Computed values

Task: estimate the ωB97M-V//r2SCAN+rVV10 result for an inhibitor layer of (dimethylamino)trimethylsilane (bound by SiMe3(NMe2) + H* → SiC3H9* + C2H7N) on hydroxylated rutile SnO2(110), with 4.7 terminal OH and 4.7 bridging OH per nm² (1.29 nm² cell) (remark: r2SCAN+rVV10 missed its lab check on layers' densities and losses; this layer may not form).
Answer: saturation coverage θ_sat (filled until no sites remain or further molecules gain over 0.5 eV less than the first) 2.3 molecules per nm²

Task: estimate the r2SCAN+rVV10 result for an inhibitor layer of 2,2,6,6-tetramethyl-3,5-heptanedione (enol) (bound by Hthd → C11H19O2* + ½ H2) on Mo (110), bare (1.54 nm² cell) (remark: this method missed its lab check on layers' densities and losses).
Answer: saturation coverage θ_sat (filled until no sites remain or further molecules gain over 2.0 eV less than the first) 1.3 molecules per nm²

Task: estimate the r2SCAN+rVV10 result for an inhibitor layer of 1-octanethiol (bound by OctSH + NH2* → C8H17S* + NH3) on NH2/NH-terminated amorphous Si3N4 (4.3 NH2/nm², 4.3 NH/nm²) (1.16 nm² cell) (remark: this method missed its lab check on layers' densities and losses; one patch of a glass that a learned potential made; the slab has a lower form; this layer may not form).
Answer: saturation coverage θ_sat (filled until no sites remain or further molecules gain over 0.6 eV less than the first) 3.4 molecules per nm²

Task: estimate the rev-vdW-DF2//r2SCAN+rVV10 result for an inhibitor layer of ethanethiol (bound by EtSH → C2H5S* + ½ H2) on Cu (111), bare (1.48 nm² cell) (remark: r2SCAN+rVV10 missed its lab check on layers' densities and losses).
Answer: saturation coverage θ_sat (filled until no sites remain or further molecules gain over 1.0 eV less than the first) 6.1 molecules per nm²

Task: estimate the optB88-vdW//r2SCAN+rVV10 result for an inhibitor layer of phenylphosphonic acid (bound by PhPO3H2 + OH* → PC6H6O3* + H2O) on methylated a-SiO2 (SiOCH model) with 2.8 Si-CH3 and 1.4 OH per nm² (1.45 nm² cell) (remark: r2SCAN+rVV10 missed its lab check on layers' densities and losses; another form might fill its gaps; one patch of a glass that a learned potential made; the slab may have a lower form; this layer may not form).
Answer: saturation coverage θ_sat (filled until no sites remain or further molecules gain over 0.6 eV less than the first) 0.7 molecules per nm²

Q: What does RPBE//r2SCAN+rVV10 give for an inhibitor layer of bis(dimethylamino)dimethylsilane (bound by SiMe2(NMe2)2 → SiC4H12N* + C2H6N*) on bare W(110) (1.48 nm² cell) (remark: r2SCAN+rVV10 missed its lab check on layers' densities and losses)?
A: The saturation coverage θ_sat (filled until no sites remain or further molecules gain over 1.4 eV less than the first) is 1.3 molecules per nm².

Q: What does RPBE//r2SCAN+rVV10 give for an inhibitor layer of bis(dimethylamino)dimethylsilane (bound by SiMe2(NMe2)2 → SiC6H17N2* + ½ H2) on Ru (0001), bare (1.57 nm² cell) (remark: r2SCAN+rVV10 missed its lab check on layers' densities and losses)?
A: The saturation coverage θ_sat (filled until no sites remain or further molecules gain over 1.5 eV less than the first) is 1.9 molecules per nm².

Q: What does optB88-vdW//r2SCAN+rVV10 give for an inhibitor layer of 1-hexyne (bound by BuCCH + H* → C6H11*) on amorphous Al2O3 surface bearing 7.2 OH groups per nm² (1.11 nm² cell) (remark: r2SCAN+rVV10 missed its lab check on layers' densities and losses; one patch of a glass that a learned potential made; sensitive to the site; the slab has a lower form; this layer may not form)?
A: The saturation coverage θ_sat (filled until no sites remain or further molecules gain over 0.6 eV less than the first) is 3.6 molecules per nm².

Q: What does r2SCAN+rVV10 give for an inhibitor layer of butanethiol (bound by BuSH + OH* → C4H9S* + H2O) on Si(100)-(2×1), with one OH and one H on each dimer, and every OH on the same side of the row (1.18 nm² cell) (remark: this method missed its lab check on layers' densities and losses; this layer may not form)?
A: The saturation coverage θ_sat (filled until no sites remain or further molecules gain over 0.5 eV less than the first) is 3.4 molecules per nm².

Q: What does optB88-vdW//r2SCAN+rVV10 give for an inhibitor layer of pentanenitrile (bound by BuCN + H* → C5H10N*) on amorphous HfO2 surface bearing 6.7 OH groups per nm² (1.19 nm² cell) (remark: r2SCAN+rVV10 missed its lab check on layers' densities and losses; one patch of a glass that a learned potential made; this layer may not form)?
A: The saturation coverage θ_sat (filled until no sites remain or further molecules gain over 0.5 eV less than the first) is 4.2 molecules per nm².

Q: What does r2SCAN+rVV10 give for an inhibitor layer of butylphosphonic acid (bound by BuPO3H2 + OH* → PC4H10O3* + H2O) on Cu2O(100) with a bridging OH density of 5.6 nm⁻², as a model of the native oxide on Cu (1.43 nm² cell) (remark: this method missed its lab check on layers' densities and losses)?
A: The saturation coverage θ_sat (filled until no sites remain or further molecules gain over 1.0 eV less than the first) is 5.6 molecules per nm².

Task: estimate the ωB97M-V//r2SCAN+rVV10 result for an inhibitor layer of acetic acid (bound by AcOH + OH* → C2H3O2* + H2O) on amorphous Ta2O5 surface bearing 4.7 OH groups per nm² (1.27 nm² cell) (remark: r2SCAN+rVV10 missed its lab check on layers' densities and losses; one patch of a glass that a learned potential made; the slab has a lower form).
Answer: saturation coverage θ_sat (filled until no sites remain or further molecules gain over 0.9 eV less than the first) 3.9 molecules per nm²